compound & symmetry & case & theory & result \\
\hline
RbCrSe₂ & P3̄m1, trigonal & (112̄0)-oriented surface, 3.8 Å film & mBEEF & magnetic moment per atom 0.75 Bohr magnetons per atom \\
Cs₂TeCl₄Br₂ & I4/mmm, tetragonal & (100)-oriented surface, 7.5 Å film & r2SCAN meta-GGA & specific surface energy 0.10 J/m2 \\